First-principles data

With scalar-relativistic MP2, we obtain for an isolated system of one neutral potassium atom and one neutral zirconium atom (most stable electronic state found within the spin-unrestricted approach) (remark: unlike r2SCAN's) a difference between the numbers of majority- and minority-spin electrons at 0.8 Å of 1, a difference between the numbers of majority- and minority-spin electrons at 0.9 Å of 1, a difference between the numbers of majority- and minority-spin electrons at 1 Å of 1 and a difference between the numbers of majority- and minority-spin electrons at 1.2 Å of 3.
With scalar-relativistic r²SCAN, we obtain for an isolated system of one neutral hydrogen atom and one neutral lanthanum atom (most stable electronic state found within the spin-unrestricted approach) (remark: spin-contaminated, so the true ground state's may differ) a difference between the numbers of majority- and minority-spin electrons at 0.05 Å of 2, a difference between the numbers of majority- and minority-spin electrons at 0.07 Å of 2, a difference between the numbers of majority- and minority-spin electrons at 0.1 Å of 2, a difference between the numbers of majority- and minority-spin electrons at 0.125 Å of 2, a difference between the numbers of majority- and minority-spin electrons at 0.5 Å of 0.00 and a difference between the numbers of majority- and minority-spin electrons at 0.6 Å of 0.00.